{"compound": "gaseous SbF", "system": "name: antimony monofluoride", "method": "ωB97X-D3(BJ)", "distance between Sb and F [Å]": 1.923}